Computed values

ordered In<sub>0.25</sub>Ga<sub>0.75</sub>Te (space group P3m1, trigonal)
functional: HSE06
calculated smallest direct gap: 0.822 eV

HfMoO<sub>5</sub> (space group C2, monoclinic), under 2 GPa pressure
functional: PBEsol
calculated smallest direct gap: 1.976 eV

Mg<sub>3</sub>Zn<sub>2</sub>CdO<sub>6</sub> (space group P31m, trigonal)
functional: HSEsol
calculated smallest direct gap: 2.869 eV

ScGe2TaO6 (space group Pmm2)
functional: LDA
calculated smallest direct gap: 2.217 eV